Simulation summary

CN on Pt(111); rev-vdW-DF2; shortest bond from adsorbate C to surface Pt 2.05 Å; shortest bond from adsorbate N to surface Pt 2.27 Å; C-N bond length within the adsorbate 1.22 Å